Computed values

At the HISS level, V_Hf in m-HfO₂ (M_tot = 0 μ_B at q = -2, M_tot = 1 μ_B at q = -3, metastable state at q = -2) (remark: one charge is never the lowest (negative U); a lower electronic state was found; the carrier changes its orbital on the way; one vibration describes it poorly; from an extrapolated curve; such barriers missed their lab check, and real ones can be far lower) shows a classical capture barrier from the configuration-coordinate curves (electron capture at charge -2) of 0.04 eV.